* TiWC2 (R3m): SevenNet-0 (machine-learned potential) lowest optical phonon frequency at Γ (imaginary shown as negative) 115.0 cm-1